DFT results

crystal, space group, system, theory, calculated band gap [eV]
Y4Ag2InGa, R-3m, "(11-20) surface, 12.8 Å film", HSE06, 0.0